Calculated properties

Calculations on an O atom (bonded to S; accepting an H bond from O) of intact adsorbed SO2 on amorphous HfO2 with 6.7 OH per nm² (coverage 0.84 per nm²) with r²SCAN ΔSCF on r²SCAN+rVV10 geometries (remark: its lab check passed, but had no case like this; one small patch, and a learned potential made the glass) yield an O 1s binding energy (referenced to the vacuum level of the adsorbate-free surface, calibrated to one measured line) of 535.63 eV, an oxygen 1s core-electron binding energy shift (ΔCEBE) from the same level in the substrate of 1.28 eV, an O 1s CLS in the initial-state approximation, relative to the substrate peak of 0.37 eV and a screening component of the substrate-referenced oxygen 1s binding-energy shift of 0.91 eV.
Calculations on an O atom (in C8H24N4O3Ta; bonded to C, O and Ta) of the adsorbed product of the step O-Ta(NMe2)4* + O3 → O-Ta(NMe2)3(NMeCH2-OOOH)* (earlier: Ta(NMe2)5 binds at O-H and loses NMe2 as HNMe2) on (101) surface of α-cristobalite SiO2 with a single-silanol density of 4.9 nm⁻² (at a coverage of 0.61/nm²) with PBEsol ΔSCF on r²SCAN+rVV10 geometries (remark: its lab check passed, but had no case like this; the product may have lower forms; less sure, as electrons probably drifted into a level that the hole pulls down) yield an O 1s binding energy (referenced to the vacuum level of the adsorbate-free surface, calibrated to one measured line) of 538.77 eV and an oxygen 1s core-electron binding energy shift (ΔCEBE) from the same level in the substrate of 0.83 eV.